Rb₆MgBr₈ (Fm-3m, No. 225) by r²SCAN+rVV10 → energy above the hull (EAH) 37 meV/atom, cohesive energy per atom 3.15 eV/atom, crystal density 3.20 g/cm^3